Simulation summary

- α-cristobalite SiO₂(101) surface with 4.9 single silanol groups per nm², C atom (in C2H5Cl3Mo; bonded to 2 H, C and Mo) of the adsorbed product of the step O-MoCl4* + BEt3 → O-MoEtCl3* + BEt2Cl (earlier: MoCl5 binds at O-H and loses Cl as HCl), at a coverage of 0.61/nm²: r2SCAN ΔSCF on r2SCAN+rVV10 geometries (remark: its lab check passed, but had no case like this; the product may have lower forms) C 1s core ionization energy (relative to the vacuum level of the surface with no adsorbate, calibrated using one experimental peak) 289.91 eV